r2SCAN+SOC run on Pd3AuBi2Sb6 in R-3, (0001) surface, 7.4 Å film (remark: doubtful) finished: density of states within about 0.2 eV of the Fermi level = 0.307 states/eV per atom
HSE06 run on (010) TaVWSi6 surface in Fmm2, 11.9 Å film finished: density of states within about 0.2 eV of the Fermi level = 0.375 states/eV per atom
LDA run on (100) U2Co2In surface in P4/mbm, 11.0 Å film finished: density of states within about 0.2 eV of the Fermi level = 1.996 states/eV per atom, spin polarisation near the Fermi level = 25.55 %, largest spin moment on one atom = 1.575 μB
MS1 run on MgLa3Zn4 in R-3m, (10-10) surface, 7.3 Å film finished: density of states within about 0.2 eV of the Fermi level = 0.918 states/eV per atom
r2SCAN run on ScMn4P2 in P42/mnm, (100) surface, 13.5 Å film (remark: doubtful) finished: density of states within about 0.2 eV of the Fermi level = 0.768 states/eV per atom
HSE06 run on (10-10) HfNiAuAl surface in P-3m1, 3.7 Å film finished: density of states within about 0.2 eV of the Fermi level = 0.523 states/eV per atom
PBEsol run on Au2SnBi, film, in (001) orientation,, about 8 Å thick ({10-10} on the underlying hexagonal axes), with Sb for the outermost Bi finished: density of states within about 0.2 eV of the Fermi level = 0.464 states/eV per atom
PBEsol run on (110) WRu2Al surface in Fm-3m, 8.6 Å film finished: density of states within about 0.2 eV of the Fermi level = 0.661 states/eV per atom
HSEsol run on (11-20) Pt4Cu3Al3 surface in P3m1, 8.3 Å film finished: density of states within about 0.2 eV of the Fermi level = 0.246 states/eV per atom
r2SCAN run on (101) Nb2Co surface in I4/mcm, 9.6 Å film finished: density of states within about 0.2 eV of the Fermi level = 1.067 states/eV per atom
HISS run on (110) La8AgCu2 surface in C2/m, 14.8 Å film finished: density of states within about 0.2 eV of the Fermi level = 0.888 states/eV per atom
LDA run on (001) Mg2GaAl2 surface in P2/m, 20.7 Å film finished: density of states within about 0.2 eV of the Fermi level = 0.436 states/eV per atom